First-principles data

r2SCAN predicts that orthorhombic SnGe<sub>2</sub> (Imma) has a density of 5.45 g cm⁻³, a formation energy with respect to competing phases of 70 meV/atom, a crystal binding energy relative to isolated atoms of 3.60 eV atom⁻¹ and a N(E<sub>F</sub>) of 0.04 per eV per atom. PBEsol predicts that cubic Ti<sub>6</sub>NiPd (Pm-3) has a density of 6.25 g cm⁻³, a formation energy with respect to competing phases of 14 meV/atom and a N(E<sub>F</sub>) of 1.18 per eV per atom. r2SCAN+rVV10 gives orthorhombic CsNa<sub>2</sub>TlSiO<sub>4</sub> (Ima2) a density of 5.24 g cm⁻³ and a crystal binding energy relative to isolated atoms of 4.49 eV atom⁻¹. optB86b-vdW predicts that triclinic Mo<sub>3</sub>SClF<sub>23</sub> (P1) has a density of 3.12 g cm⁻³ and a formation energy with respect to competing phases of 14 meV/atom. r2SCAN gives PdTiCl6 (Fdd2) a density of 2.75 g cm⁻³, a formation energy with respect to competing phases of 38 meV/atom and a crystal binding energy relative to isolated atoms of 3.43 eV atom⁻¹. r2SCAN gives orthorhombic InGaO<sub>3</sub> (Pna2<sub>1</sub>) a density of 6.49 g cm⁻³, a formation energy with respect to competing phases of 38 meV/atom and a crystal binding energy relative to isolated atoms of 4.68 eV atom⁻¹. r2SCAN+rVV10 predicts that tetragonal In<sub>2</sub>Se<sub>2</sub>S (I4<sub>1</sub>/amd) has a density of 5.23 g cm⁻³, a formation energy with respect to competing phases of 22 meV/atom and a crystal binding energy relative to isolated atoms of 3.42 eV atom⁻¹. PBEsol gives Al5GeP4 (R3m) a density of 2.62 g cm⁻³, a formation energy with respect to competing phases of 61 meV/atom and a N(E<sub>F</sub>) of 0.13 per eV per atom.